Computed values

HSE06 on r2SCAN geometries run on a-InGaZnO4 (cooling rate 270 K/ps), In atom (bonded to 6 O; to 5 O without the defect; 3.74 Å from the defect) at interstitial H (charge -1; as H on metal; nearest metals Zn at 1.6 Å, In at 1.9 Å, Zn at 2.9 Å, In at 3.1 Å and Ga at 3.2 Å) (remark: such values missed their lab check, which had only other elements; a learned potential made the glass; usually not the lowest form at this charge) finished: C_Q(¹¹⁵In) = -302 MHz